Computed values

When the initial uptake of bis(cyclopentadienyl)ruthenium with no inhibitor on bare Ru(0001) versus amorphous SiO2 with 4.1 Si-CH3 per nm² (precursor at 10 Pa) is calculated with transition-state theory on r2SCAN+rVV10 (no better than guessing on published processes) (remark: this method missed its lab check on sticking probabilities; first steps on ideal surfaces, not a film's selectivity; one patch of a glass that a learned potential made; the limits are for a further step that takes 1 s or no time; the slab may have a lower form; this approach missed its lab check on selectivity; uptake on Ru(0001) may be too high; uptake on methylated SiO2 may be too low), the lower limit of log10 of the uptake rate on Ru(0001) over that on methylated SiO2 (150 °C) is 53.6, the lower limit of log10 of the uptake rate on Ru(0001) over that on methylated SiO2 (250 °C) is 44.1, the lower limit of log10 of the uptake rate on Ru(0001) over that on methylated SiO2 (350 °C) is 37.6, the upper limit of log10 of the uptake rate on Ru(0001) over that on methylated SiO2 (150 °C) is 63.1, the upper limit of log10 of the uptake rate on Ru(0001) over that on methylated SiO2 (250 °C) is 54.2 and the upper limit of log10 of the uptake rate on Ru(0001) over that on methylated SiO2 (350 °C) is 48.2.